Computed values

- cubic Cu₆LuO₈Br (Fm3̄m): DFT-r2SCAN electronic DOS at the Fermi energy 0.12 per eV per atom
- monoclinic PuTl₃K₂O₆ (C2/m): DFT-r2SCAN separation of the two highest valence bands in the VBM spin channel 0.23 eV
- monoclinic PdNi₃Zr₂HfAs₄ (Pm): DFT-r2SCAN Pd 4d electron count per atom (filled states) 9.2, centroid of the occupied Pd 4d PDOS (EF = 0) -3.77 eV, As 4s electron count per atom (filled states) 1.5, centroid of the occupied As 4s PDOS (EF = 0) -12.24 eV, As 4p electron count per atom (filled states) 3.8, centroid of the occupied As 4p PDOS (EF = 0) -4.39 eV
- monoclinic TaNa₃F₈ (C2/c): DFT-r2SCAN Ta–F nearest-neighbor distance 1.99 Å, Na–F nearest-neighbor distance 2.22 Å